Calculated properties

Q: What does r2SCAN+rVV10 give for polar orthorhombic (Pca21) Hf0.5Zr0.5O2 with Sc on 12.5% of the cation sites and compensating vacancies on 3.12% of the O sites (clamped to the polar phase's (111) plane at +2% biaxial strain, in its own lowest orientation, one quasi-random Hf14Zr14Sc4O62 cell) (remark: the best-oriented polar phase is strongly distorted)?
A: The volume/cation is 34.13 Å3 and the mean biaxial stress (tension positive) is 5.7 GPa.

Task: estimate the r2SCAN+rVV10 result for (Mg, Ti)-codoped w-AlN with Mg on 16.7% and Ti on 16.7% of cation sites ((0001) film at +1% biaxial strain, one quasi-random Al32Mg8Ti8N48 cell, uniform polarization reversal through the layered hexagonal structure).
Answer: transition-state cell volume normalised by the number of cation sites 19.55 Å3, axial ratio c/a of the saddle-point configuration 1.355 and calculated band gap (at the transition state) 0.6 eV